Calculated properties

- Ba3Al2HfO8 (P-3m1, #164): r²SCAN mean electron mass 0.79 electron masses
- Y3NiSn3Ge2 (P-62m): r²SCAN reflectance (450 nm) 50 %, reflectance (550 nm) 56 %, reflectance (633 nm) 56 %, reflectance (650 nm) 56 %
- HfAu4Zn (C2/m, #12): r²SCAN elastic constant (C46) -4.4 GPa
- Ti2Nb4C3Sb3 (C2/c, #15): r²SCAN electrons per atom (filled shells, Sb 5s) 1.6, band centre from the Fermi level (filled shells, Sb 5s) -10.16 eV, electrons per atom (filled shells, Sb 5p) 3.5, band centre from the Fermi level (filled shells, Sb 5p) -3.79 eV
- Zr6CuO (P-1): r²SCAN states at the Fermi level per eV per atom of its element (Zr 4d) 0.83, states at the Fermi level per eV per atom of its element (Cu 3d) 0.18, states at the Fermi level per eV per atom of its element (O 2p) 0.039
- ZnScInO4 (Imma, #74): r²SCAN mean Bader basin volume (Zn) 11.5 Å³, mean Bader basin volume (Sc) 8.2 Å³, mean Bader basin volume (In) 11.3 Å³, mean Bader basin volume (O) 13.7 Å³
- Pd4Ag3Sb (I4/mmm): r²SCAN permittivity at 633 nm (ε1) -6.1, permittivity at 633 nm (ε2) 16
- Tl3MnSb2Se6 (C2/m, #12): r2SCAN+rVV10 plasma frequency 1.91 eV, rms Fermi velocity 3.10 ×10⁵ m/s, resistivity times mean free path 44.9 ×10⁻¹⁶ Ω m², lowest plasma frequency 1.87 eV, highest plasma frequency 2.00 eV, resistivity times mean free path along best axis 41.7 ×10⁻¹⁶ Ω m²
- MnNi3Al4 (P4/mmm): r²SCAN states at the Fermi level 0.43 per eV per atom
- Ba7Sr4Ca (C2/m, #12): r²SCAN electrons per atom (filled shells, Ba 5p) 6.0, band centre from the Fermi level (filled shells, Ba 5p) -14.59 eV
- TlSrMnI5 (C2/c, #15): r2SCAN+U+rVV10 mean Bader basin volume (Tl) 36.6 Å³, mean Bader basin volume (Sr) 20.5 Å³, mean Bader basin volume (Mn) 16.6 Å³, mean Bader basin volume (I) 55.2 Å³
- LaGaAl (P-6m2, #187): r²SCAN energy of formation -0.69 eV per atom
- Ca2Pd5Cu5 (Pmmm, #47): r²SCAN absorption of a small sphere in water (400 to 700 nm) 20 μm²/μm³, absorption of a small sphere in water (700 to 1350 nm) 6.3 μm²/μm³
- MgVSn4 (I4/mcm, #140): r²SCAN quadrupole coupling size (V) 0.737 MHz, highest NQR line (V) 0.158 MHz, field gradient Vzz (Sn) -15.1 ×10²¹ V/m², field gradient's asymmetry (Sn) 0.41
- V2Te3 (P-1): r²SCAN log moment slope with log volume 0.42, hydrostatic bulk modulus 50.5 GPa
- AgNpCl6 (R-3, #148): r2SCAN+rVV10 site moments (Ag) -0.07 μB, site moments (Np) 2.24 μB, site moments (Cl) -0.06 μB
- Sc2MgCu2 (P4/mbm, #127): r²SCAN unscreened plasma energy of free electrons 3.92 eV, least unscreened plasma energy over polarisations 3.45 eV, lowest plasmon 12.68 eV, plasmonic quality −ε1/ε2 at 633 nm 0.39, sunlight absorbed by an opaque piece 37 %, daylight through a 10 nm film 33 %
- Sr2Pd4P3 (I-4m2, #119): r²SCAN shear modulus 42.3 GPa, Young's modulus 112 GPa, Poisson ratio 0.32, density 6.72 g/cm³, hydrostatic bulk modulus 105 GPa, universal anisotropy index 0.04
- SrWMnP2 (I-4m2, #119): r²SCAN nearest neighbours (Mn–P) 2.40 Å, nearest neighbours (W–P) 2.40 Å, nearest neighbours (Sr–P) 3.27 Å
- NiPt3Te8 (C2/m): r2SCAN+rVV10 computed band gap 0.00 eV
- wadeite-type Rb2TiSi3O9: r2SCAN shifted to the HSE06 gap onset of direct absorption at 1 per μm 5.18 eV, computed onset above band gap 0.08 eV, onset of direct absorption at 10 per μm 5.38 eV, direct absorption at 589 nm 0.00 per μm, efficiency of an ideal solar cell 0.5 μm thick by direct absorption 0.0 %
- Ni5IrSe12 (C2/m, #12): r2SCAN+rVV10 resistivity times mean free path along worst axis 67.4 ×10⁻¹⁶ Ω m²
- CaZn2Ga4 (C2/m): r²SCAN states at the Fermi level 0.19 per eV per atom
- YRuZn (Imma, #74): r²SCAN net moment 0.16 μB per atom